With DD-PBE0 on HSE06 geometries, we obtain for zirconium-site cadmium in baddeleyite (ZrO2) (charge -1, spin 1/2, about C1 symmetry, nucleus: Zr with 7 O at 1.99 to 2.32 Å, 4.71 Å from the atom with the most spin) (remark: this charge is never the stable one; the isotropic part is numerically unsure by about 3 MHz; the isotropic part lacks core polarization) an a_iso(⁹¹Zr) of -8.84 MHz.